First-principles data

When selenium replacing oxygen (Se_O) in m-zirconium(IV) oxide (charge +1, spin 1/2, on the O site with 3 Zr at a mean 2.09 Å, about C1 symmetry, nucleus: Zr with 6 O at 2.05 to 2.28 Å and 1 Se at 2.54 Å, 2.54 Å from the atom with the most spin) is calculated with r²SCAN on HSE06 geometries (remark: this charge is never the stable one; the isotropic part lacks core polarization; in a test radical the isotropic part was over 25% off the all-electron value), the Zr-91 spin-dipolar hyperfine constant A_dip (A∥ = A_iso + 2A_dip) is -4.92 MHz.